Task: estimate the DFT-r2SCAN result for Am4Zr3TiO14 (space group R-3m).
Answer: basal-plane hole effective mass 5.2 m0 and hole effective mass along c 6.0 m0

Q: What does DFT-r2SCAN give for Ce6Mg23Ge (space group Fm-3m)?
A: The interband ε2 at 3 eV is 11 and the interband ε2 at 5 eV is 2.9.

Q: What does DFT-r2SCAN give for La3UO6Cl3 (space group P6_3/m)?
A: The atomic volume is 17 Å³ per atom.

Task: estimate the DFT-HSE06 result for C27H41NO8S (space group P1).
Answer: computed energy gap 4.5 eV

Q: What does DFT-r2SCAN give for YPt2Ga (space group P6_3/mmc)?
A: The NN Pt–Ga separation is 2.62 Å and the NN Y–Pt separation is 2.94 Å.

Q: What does DFT-HSE06 give for AgCl2F2 (space group P4/mbm)?
A: The computed energy gap is 2.0 eV.

Q: What does DFT-r2SCAN give for La4ZnAl2 (space group R-3m)?
A: The La 5d partial density of states at the Fermi level per eV per La atom is 1.16, the La 4f partial density of states at the Fermi level per eV per La atom is 0.083, the Zn 3d partial density of states at the Fermi level per eV per Zn atom is 0.011 and the Al 3p partial density of states at the Fermi level per eV per Al atom is 0.57.

Q: What does r²SCAN+U give for ErVF6 (space group Fm-3m)?
A: The me* is 5.90 m0.